DFT (r2SCAN) run on AuSbOS (P21), neutral S vacancy (3-fold site), 32-atom cell, from the pure elements finished: defect formation energy = 0.99 eV
DFT-LDA run on In4Ga3Te6Se (P-1), neutral Se interstitial, 28-atom cell, from the pure elements (remark: doubtful: it includes the strain energy of another functional's geometry) finished: defect formation energy = 0.93 eV
DFT (r2SCAN) run on monoclinic Mg3CdSn2O8 (C2/m, no. 12), neutral magnesium vacancy (4-fold site), 28-atom cell, chemical potentials of the pure elements finished: defect formation energy = 8.80 eV
r2SCAN+SOC run on Pb4SnTe5 (Immm), neutral Pb vacancy (site 1 of 2), 30-atom cell, from the pure elements (remark: doubtful: it includes the strain energy of another functional's geometry) finished: defect formation energy = 1.46 eV
DFT-LDA run on tetragonal Sr2Ir4ZnSn3 (P-4m2, no. 115), neutral tin vacancy (4-fold site), 30-atom cell, chemical potentials of the pure elements (remark: doubtful: it includes the strain energy of another functional's geometry) finished: defect formation energy = 2.83 eV
DFT (r2SCAN) run on monoclinic Zr3TiMoC5 (Cm, no. 8), neutral carbon vacancy (site 2 of 5), 30-atom cell, chemical potentials of the pure elements finished: defect formation energy = 1.09 eV
DFT (PBEsol) run on Cd5STe4 (Cm), neutral Te vacancy (site 4 of 4), 30-atom cell, from the pure elements finished: defect formation energy = 2.49 eV
DFT (r2SCAN) run on monoclinic Na2CdPbO4 (P2/m, no. 10), neutral sodium vacancy (site 2 of 2), 32-atom cell, chemical potentials of the pure elements finished: defect formation energy = 4.05 eV